Computed values

| formula | case | method | remark | result |
|---|---|---|---|---|
| gaseous RuOI | name: iodooxoruthenium | binary-encounter-Bethe (BEB) theory on G0W0 levels//ωB97X-D3(BJ) | not checked against measurements; a ground state's spin is unsure | electron-impact ionization rate constant (Maxwellian EEDF, Te = 2 eV) 6.2e-16 m³/s; electron-impact ionization rate constant (Maxwellian EEDF, Te = 3 eV) 4.3e-15 m³/s; electron-impact ionization rate constant (Maxwellian EEDF, Te = 5 eV) 2.4e-14 m³/s; electron-impact ionization rate constant (Maxwellian EEDF, Te = 10 eV) 1e-13 m³/s |
| gaseous [AlI3]2 | name: aluminium triiodide dimer | binary-encounter-Bethe (BEB) theory on G0W0 levels//ωB97X-D3(BJ) | not checked against measurements | electron-impact ionization rate constant (Maxwellian EEDF, Te = 2 eV) 1.9e-15 m³/s; electron-impact ionization rate constant (Maxwellian EEDF, Te = 3 eV) 1.4e-14 m³/s; electron-impact ionization rate constant (Maxwellian EEDF, Te = 5 eV) 8e-14 m³/s; electron-impact ionization rate constant (Maxwellian EEDF, Te = 10 eV) 3.5e-13 m³/s |
| gaseous VOF | name: fluorooxovanadium | binary-encounter-Bethe (BEB) theory on Hartree-Fock orbitals with an ωB97M-V threshold | not checked against measurements | electron-impact ionization rate constant (Maxwellian EEDF, Te = 2 eV) 1e-16 m³/s; electron-impact ionization rate constant (Maxwellian EEDF, Te = 3 eV) 8.8e-16 m³/s |
| gaseous GeF2 | name: difluorogermylene | binary-encounter-Bethe (BEB) theory on G0W0 levels//ωB97X-D3(BJ) | not checked against measurements | electron-impact ionization rate constant (Maxwellian EEDF, Te = 2 eV) 4.2e-17 m³/s; electron-impact ionization rate constant (Maxwellian EEDF, Te = 3 eV) 4.9e-16 m³/s; electron-impact ionization rate constant (Maxwellian EEDF, Te = 5 eV) 4.3e-15 m³/s; electron-impact ionization rate constant (Maxwellian EEDF, Te = 10 eV) 2.8e-14 m³/s |
| gaseous HfCl3(OCH2CF3) | name: trichloro(2,2,2-trifluoroethoxo)hafnium | binary-encounter-Bethe (BEB) theory on Hartree-Fock orbitals with an ωB97M-V threshold | not checked against measurements | electron-impact ionization rate constant (Maxwellian EEDF, Te = 2 eV) 1.8e-16 m³/s |
| gaseous mmp | name: 1-methoxy-2-methyl-2-propoxyl radical | binary-encounter-Bethe (BEB) theory on G0W0 levels//ωB97X-D3(BJ) | not checked against measurements | electron-impact ionization rate constant (Maxwellian EEDF, Te = 2 eV) 2.5e-16 m³/s; electron-impact ionization rate constant (Maxwellian EEDF, Te = 3 eV) 2.4e-15 m³/s; electron-impact ionization rate constant (Maxwellian EEDF, Te = 5 eV) 1.8e-14 m³/s; electron-impact ionization rate constant (Maxwellian EEDF, Te = 10 eV) 1.1e-13 m³/s |
| gaseous In(OH)(Me-amd)2 | name: bis(N,N'-dimethylacetamidinato)(hydroxo)indium | binary-encounter-Bethe (BEB) theory on Hartree-Fock orbitals with an ωB97M-V threshold | not checked against measurements | electron-impact ionization rate constant (Maxwellian EEDF, Te = 2 eV) 1e-15 m³/s; electron-impact ionization rate constant (Maxwellian EEDF, Te = 3 eV) 6.8e-15 m³/s; electron-impact ionization rate constant (Maxwellian EEDF, Te = 5 eV) 4.1e-14 m³/s; electron-impact ionization rate constant (Maxwellian EEDF, Te = 10 eV) 2.1e-13 m³/s |
| gaseous BrNO | name: nitrosyl bromide | binary-encounter-Bethe (BEB) theory on G0W0 levels//ωB97X-D3(BJ) | not checked against measurements | electron-impact ionization rate constant (Maxwellian EEDF, Te = 2 eV) 2.3e-16 m³/s; electron-impact ionization rate constant (Maxwellian EEDF, Te = 3 eV) 1.9e-15 m³/s; electron-impact ionization rate constant (Maxwellian EEDF, Te = 5 eV) 1.1e-14 m³/s; electron-impact ionization rate constant (Maxwellian EEDF, Te = 10 eV) 5.5e-14 m³/s |
| gaseous Al(CF3) | name: (trifluoromethyl)aluminium | binary-encounter-Bethe (BEB) theory on G0W0 levels//ωB97X-D3(BJ) | not checked against measurements | electron-impact ionization rate constant (Maxwellian EEDF, Te = 2 eV) 2.4e-16 m³/s; electron-impact ionization rate constant (Maxwellian EEDF, Te = 3 eV) 1.7e-15 m³/s; electron-impact ionization rate constant (Maxwellian EEDF, Te = 5 eV) 1e-14 m³/s; electron-impact ionization rate constant (Maxwellian EEDF, Te = 10 eV) 5.1e-14 m³/s |
| gaseous GeH2(OH2) | name: aquadihydridogermanium | binary-encounter-Bethe (BEB) theory on G0W0 levels//ωB97X-D3(BJ) | not checked against measurements | electron-impact ionization rate constant (Maxwellian EEDF, Te = 2 eV) 6.2e-16 m³/s; electron-impact ionization rate constant (Maxwellian EEDF, Te = 3 eV) 3.6e-15 m³/s; electron-impact ionization rate constant (Maxwellian EEDF, Te = 5 eV) 1.8e-14 m³/s; electron-impact ionization rate constant (Maxwellian EEDF, Te = 10 eV) 7.1e-14 m³/s |
| gaseous Ru(NH2)2 | name: diamidoruthenium | binary-encounter-Bethe (BEB) theory on G0W0 levels//ωB97X-D3(BJ) | not checked against measurements; a ground state's spin is unsure | electron-impact ionization rate constant (Maxwellian EEDF, Te = 2 eV) 1.2e-15 m³/s; electron-impact ionization rate constant (Maxwellian EEDF, Te = 3 eV) 6.3e-15 m³/s; electron-impact ionization rate constant (Maxwellian EEDF, Te = 5 eV) 2.9e-14 m³/s; electron-impact ionization rate constant (Maxwellian EEDF, Te = 10 eV) 1.2e-13 m³/s |
| gaseous Rh(CO)2(NO) | name: dicarbonyl(nitrosyl)rhodium | binary-encounter-Bethe (BEB) theory on Hartree-Fock orbitals with an ωB97M-V threshold | not checked against measurements | electron-impact ionization rate constant (Maxwellian EEDF, Te = 2 eV) 4e-16 m³/s |
| gaseous HfBr(NMe2)3 | name: bromotris(dimethylamido)hafnium | binary-encounter-Bethe (BEB) theory on G0W0 levels//ωB97X-D3(BJ) | not checked against measurements | electron-impact ionization rate constant (Maxwellian EEDF, Te = 2 eV) 1.4e-15 m³/s; electron-impact ionization rate constant (Maxwellian EEDF, Te = 3 eV) 9.5e-15 m³/s; electron-impact ionization rate constant (Maxwellian EEDF, Te = 5 eV) 5.5e-14 m³/s; electron-impact ionization rate constant (Maxwellian EEDF, Te = 10 eV) 2.6e-13 m³/s |
| gaseous CuH(vtms) | name: hydrido(vinyltrimethylsilane)copper | binary-encounter-Bethe (BEB) theory on G0W0 levels//ωB97X-D3(BJ) | not checked against measurements | electron-impact ionization rate constant (Maxwellian EEDF, Te = 2 eV) 5.7e-16 m³/s; electron-impact ionization rate constant (Maxwellian EEDF, Te = 3 eV) 4.3e-15 m³/s; electron-impact ionization rate constant (Maxwellian EEDF, Te = 5 eV) 2.8e-14 m³/s; electron-impact ionization rate constant (Maxwellian EEDF, Te = 10 eV) 1.4e-13 m³/s |
| gaseous BBr3(thf) | name: tribromo(tetrahydrofuran)boron | binary-encounter-Bethe (BEB) theory on G0W0 levels//ωB97X-D3(BJ) | not checked against measurements | electron-impact ionization rate constant (Maxwellian EEDF, Te = 2 eV) 9.7e-16 m³/s; electron-impact ionization rate constant (Maxwellian EEDF, Te = 3 eV) 7.3e-15 m³/s; electron-impact ionization rate constant (Maxwellian EEDF, Te = 5 eV) 4.4e-14 m³/s; electron-impact ionization rate constant (Maxwellian EEDF, Te = 10 eV) 2.1e-13 m³/s |
| gaseous VO(OiPr) | name: isopropoxooxovanadium | binary-encounter-Bethe (BEB) theory on Hartree-Fock orbitals with an ωB97M-V threshold | not checked against measurements; its ionization threshold is unsure | electron-impact ionization rate constant (Maxwellian EEDF, Te = 2 eV) 2.9e-16 m³/s |
| gaseous InMe(NCO) | name: (isocyanato)(methyl)indium | binary-encounter-Bethe (BEB) theory on G0W0 levels//ωB97X-D3(BJ) | not checked against measurements | electron-impact ionization rate constant (Maxwellian EEDF, Te = 2 eV) 4.1e-16 m³/s; electron-impact ionization rate constant (Maxwellian EEDF, Te = 3 eV) 2.8e-15 m³/s; electron-impact ionization rate constant (Maxwellian EEDF, Te = 5 eV) 1.7e-14 m³/s; electron-impact ionization rate constant (Maxwellian EEDF, Te = 10 eV) 8.4e-14 m³/s |
| gaseous InMe2 | name: dimethylindium | binary-encounter-Bethe (BEB) theory on G0W0 levels//ωB97X-D3(BJ) | not checked against measurements | electron-impact ionization rate constant (Maxwellian EEDF, Te = 2 eV) 8.4e-16 m³/s; electron-impact ionization rate constant (Maxwellian EEDF, Te = 3 eV) 4.5e-15 m³/s; electron-impact ionization rate constant (Maxwellian EEDF, Te = 5 eV) 2.2e-14 m³/s; electron-impact ionization rate constant (Maxwellian EEDF, Te = 10 eV) 9.3e-14 m³/s |
| gaseous IrF2Cl | name: chlorodifluoroiridium | binary-encounter-Bethe (BEB) theory on G0W0 levels//ωB97X-D3(BJ) | not checked against measurements | electron-impact ionization rate constant (Maxwellian EEDF, Te = 2 eV) 1.9e-16 m³/s; electron-impact ionization rate constant (Maxwellian EEDF, Te = 3 eV) 1.8e-15 m³/s; electron-impact ionization rate constant (Maxwellian EEDF, Te = 5 eV) 1.3e-14 m³/s; electron-impact ionization rate constant (Maxwellian EEDF, Te = 10 eV) 7e-14 m³/s |
| gaseous c-C4F8 | name: octafluorocyclobutane | binary-encounter-Bethe (BEB) theory on G0W0 levels//ωB97X-D3(BJ) | not checked against measurements | electron-impact ionization rate constant (Maxwellian EEDF, Te = 2 eV) 3.4e-17 m³/s; electron-impact ionization rate constant (Maxwellian EEDF, Te = 3 eV) 5.4e-16 m³/s; electron-impact ionization rate constant (Maxwellian EEDF, Te = 5 eV) 6.4e-15 m³/s; electron-impact ionization rate constant (Maxwellian EEDF, Te = 10 eV) 5.5e-14 m³/s |
| gaseous LuMe2 | name: dimethyllutetium | binary-encounter-Bethe (BEB) theory on G0W0 levels//ωB97X-D3(BJ) | not checked against measurements | electron-impact ionization rate constant (Maxwellian EEDF, Te = 2 eV) 1.2e-15 m³/s; electron-impact ionization rate constant (Maxwellian EEDF, Te = 3 eV) 6e-15 m³/s; electron-impact ionization rate constant (Maxwellian EEDF, Te = 5 eV) 2.7e-14 m³/s; electron-impact ionization rate constant (Maxwellian EEDF, Te = 10 eV) 1.1e-13 m³/s |
| gaseous GeBrI | name: bromoiodogermylene | binary-encounter-Bethe (BEB) theory on G0W0 levels//ωB97X-D3(BJ) | not checked against measurements | electron-impact ionization rate constant (Maxwellian EEDF, Te = 2 eV) 7.4e-16 m³/s; electron-impact ionization rate constant (Maxwellian EEDF, Te = 3 eV) 5.3e-15 m³/s; electron-impact ionization rate constant (Maxwellian EEDF, Te = 5 eV) 3e-14 m³/s; electron-impact ionization rate constant (Maxwellian EEDF, Te = 10 eV) 1.3e-13 m³/s |
| gaseous NbEtCl4 | name: tetrachloro(ethyl)niobium | binary-encounter-Bethe (BEB) theory on G0W0 levels//ωB97X-D3(BJ) | not checked against measurements | electron-impact ionization rate constant (Maxwellian EEDF, Te = 2 eV) 4.6e-16 m³/s; electron-impact ionization rate constant (Maxwellian EEDF, Te = 3 eV) 4.4e-15 m³/s; electron-impact ionization rate constant (Maxwellian EEDF, Te = 5 eV) 3.2e-14 m³/s; electron-impact ionization rate constant (Maxwellian EEDF, Te = 10 eV) 1.7e-13 m³/s |
| gaseous MgCp(NHtBu) | name: (tert-butylamido)(cyclopentadienyl)magnesium | binary-encounter-Bethe (BEB) theory on Hartree-Fock orbitals with an ωB97M-V threshold | not checked against measurements | electron-impact ionization rate constant (Maxwellian EEDF, Te = 2 eV) 1.2e-15 m³/s; electron-impact ionization rate constant (Maxwellian EEDF, Te = 3 eV) 7.5e-15 m³/s; electron-impact ionization rate constant (Maxwellian EEDF, Te = 5 eV) 4e-14 m³/s; electron-impact ionization rate constant (Maxwellian EEDF, Te = 10 eV) 1.9e-13 m³/s |
| gaseous CoF | name: cobalt monofluoride | binary-encounter-Bethe (BEB) theory on G0W0 levels//ωB97X-D3(BJ) | not checked against measurements; a ground state's spin is unsure; spin-contaminated | electron-impact ionization rate constant (Maxwellian EEDF, Te = 2 eV) 2e-16 m³/s; electron-impact ionization rate constant (Maxwellian EEDF, Te = 3 eV) 1.3e-15 m³/s; electron-impact ionization rate constant (Maxwellian EEDF, Te = 5 eV) 7.5e-15 m³/s; electron-impact ionization rate constant (Maxwellian EEDF, Te = 10 eV) 3.6e-14 m³/s |
| gaseous pyridine | - | binary-encounter-Bethe (BEB) theory on G0W0 levels//ωB97X-D3(BJ) | not checked against measurements | electron-impact ionization rate constant (Maxwellian EEDF, Te = 2 eV) 3.5e-16 m³/s; electron-impact ionization rate constant (Maxwellian EEDF, Te = 3 eV) 2.8e-15 m³/s; electron-impact ionization rate constant (Maxwellian EEDF, Te = 5 eV) 1.8e-14 m³/s; electron-impact ionization rate constant (Maxwellian EEDF, Te = 10 eV) 9.1e-14 m³/s |
| gaseous LaCl3(NHMe2) | name: trichloro(dimethylamine)lanthanum | binary-encounter-Bethe (BEB) theory on G0W0 levels//ωB97X-D3(BJ) | not checked against measurements | electron-impact ionization rate constant (Maxwellian EEDF, Te = 2 eV) 6.1e-16 m³/s; electron-impact ionization rate constant (Maxwellian EEDF, Te = 3 eV) 5.3e-15 m³/s; electron-impact ionization rate constant (Maxwellian EEDF, Te = 5 eV) 3.5e-14 m³/s; electron-impact ionization rate constant (Maxwellian EEDF, Te = 10 eV) 1.8e-13 m³/s |
| gaseous ZrF(NMe2)2 | name: bis(dimethylamido)fluorozirconium | binary-encounter-Bethe (BEB) theory on G0W0 levels//ωB97X-D3(BJ) | not checked against measurements | electron-impact ionization rate constant (Maxwellian EEDF, Te = 2 eV) 1.7e-15 m³/s; electron-impact ionization rate constant (Maxwellian EEDF, Te = 3 eV) 8.5e-15 m³/s; electron-impact ionization rate constant (Maxwellian EEDF, Te = 5 eV) 4e-14 m³/s; electron-impact ionization rate constant (Maxwellian EEDF, Te = 10 eV) 1.8e-13 m³/s |
| gaseous Ru(MeCp)2 | name: bis(methylcyclopentadienyl)ruthenium | binary-encounter-Bethe (BEB) theory on G0W0 levels//ωB97X-D3(BJ) | not checked against measurements | electron-impact ionization rate constant (Maxwellian EEDF, Te = 2 eV) 2.6e-15 m³/s; electron-impact ionization rate constant (Maxwellian EEDF, Te = 3 eV) 1.4e-14 m³/s; electron-impact ionization rate constant (Maxwellian EEDF, Te = 5 eV) 7e-14 m³/s; electron-impact ionization rate constant (Maxwellian EEDF, Te = 10 eV) 3e-13 m³/s |
| gaseous SOF3 | name: trifluorooxosulfur | binary-encounter-Bethe (BEB) theory on G0W0 levels//ωB97X-D3(BJ) | not checked against measurements | electron-impact ionization rate constant (Maxwellian EEDF, Te = 2 eV) 2.6e-17 m³/s; electron-impact ionization rate constant (Maxwellian EEDF, Te = 3 eV) 3.7e-16 m³/s; electron-impact ionization rate constant (Maxwellian EEDF, Te = 5 eV) 3.9e-15 m³/s; electron-impact ionization rate constant (Maxwellian EEDF, Te = 10 eV) 3.1e-14 m³/s |
| gaseous IrI3 | name: iridium triiodide | binary-encounter-Bethe (BEB) theory on G0W0 levels//ωB97X-D3(BJ) | not checked against measurements; a ground state's spin is unsure | electron-impact ionization rate constant (Maxwellian EEDF, Te = 2 eV) 1.6e-15 m³/s; electron-impact ionization rate constant (Maxwellian EEDF, Te = 3 eV) 1e-14 m³/s; electron-impact ionization rate constant (Maxwellian EEDF, Te = 5 eV) 5.2e-14 m³/s; electron-impact ionization rate constant (Maxwellian EEDF, Te = 10 eV) 2.2e-13 m³/s |
| gaseous B(vinyl)3 | name: trivinylborane | binary-encounter-Bethe (BEB) theory on G0W0 levels//ωB97X-D3(BJ) | not checked against measurements | electron-impact ionization rate constant (Maxwellian EEDF, Te = 2 eV) 4.6e-16 m³/s; electron-impact ionization rate constant (Maxwellian EEDF, Te = 3 eV) 3.8e-15 m³/s; electron-impact ionization rate constant (Maxwellian EEDF, Te = 5 eV) 2.5e-14 m³/s; electron-impact ionization rate constant (Maxwellian EEDF, Te = 10 eV) 1.3e-13 m³/s |